Simulation summary

compound, symmetry, case, method, remark, average Poisson strain [%]
Y5Sb3, P63/mcm, +2% uniaxial strain along [1-100], PBEsol, -, -0.527
GaVC2, No. 156, -1.5% [0001] uniaxial strain, PBE, -, 0.349
NbAs, I41md, +1.2% uniaxial strain along [001], PBEsol, -, -0.333
YScAlN3, No. 156, +2.4% [1-100] uniaxial strain, LDA, -, -0.577
rutile titanium dioxide, -, +2% [001] uniaxial strain, PBE, -, -0.688
Li2TaNbO6, R-3, +2.4% uniaxial strain along [1-100], PBE, -, -0.505
Ba3SrNb2O9, No. 164, +2% [0001] uniaxial strain, PBEsol, -, -0.454
Si5C4Ge, I-4m2, +1% uniaxial strain along [001], r2SCAN, -, -0.262
Ti5Ge3, No. 193, -1% [1-100] uniaxial strain, PBEsol, -, 0.274
BaPb3, No. 166, -1% [0001] uniaxial strain, LDA, -, 0.283
BiSbSeTe2, R3m, -1.2% uniaxial strain along [0001], PBE+D3(BJ), -, 0.335
La2MnCoSi2, No. 115, +2.4% [110] uniaxial strain, PBEsol, doubtful, -0.623